Computed values

Crystal	Space group	Theory	Result
LiCuO	I4/mmm	DFT (r2SCAN)	electronic contribution to the dielectric constant 5.44; min ω_opt(Γ) 98 cm^-1; highest phonon frequency at Γ with the non-analytical term correction 653 cm^-1; lowest IR-active phonon frequency 328 cm^-1; zero-frequency birefringence 0.402
AsGe₂Mg₂P₃	C2, no. 5	Boltzmann equation in r2SCAN+rVV10	wave-like tunneling fraction of the lattice thermal conductivity at 300 K from the Boltzmann transport equation with r2SCAN 0.55 %; r2SCAN+rVV10 anisotropy ratio (max/min) of the lattice thermal conductivity at 300 K 1.17; κ_lat along the lowest-conductivity axis (T = 300 K, r2SCAN+rVV10) 15.33 W m-1 K-1; mean relative phonon linewidth at 300 K (dispersion-corrected r2SCAN) 0.8 %; r2SCAN BTE lattice thermal conductivity at 300 K, averaged over x, y and z 16.70 W m-1 K-1
O₄PtSn(100) surface	I4₁md, no. 109	DFT (r2SCAN)	vacuum work function 6.87 eV
CeO₆Ti₂	C2/c, no. 15	r2SCAN+rVV10	density 5.26 g cm⁻³; formation energy with respect to competing phases 40 meV/atom; atomisation energy per atom 6.94 eV/atom